Within GGA-PBEsol, the (100) face of In5N2PAs2 (space group Imm2) (3.9 Å thick) is found to have a surface formation energy of 0.51 J/m2.
The (11-20) face of ZrNiCuAl (space group P-6m2) (10.3 Å thick) was studied in LDA, where its work function Φ equals 4.57 eV.
Within GGA-PBEsol, a neutral N interstitial (N_i) in YScInN3 (space group P2/m) (pure-element reservoirs, 24-atom supercell) is found to have a formation energy E_f of 1.75 eV.
A neutral vacancy on the La sublattice (VLa) (12-fold site) in La2Zn2Al3 (space group P21/m) (pure-element reservoirs, 28-atom supercell) was studied in OFR2 (remark: doubtful: it includes the strain energy of another functional's geometry), where its formation energy E_f equals 3.97 eV.